We ran optB86b-vdW on frankdicksonite (BaF₂) and found that its lattice constant a is 6.183 Å. Experimentally, it has a = 6.2 Å (298 K).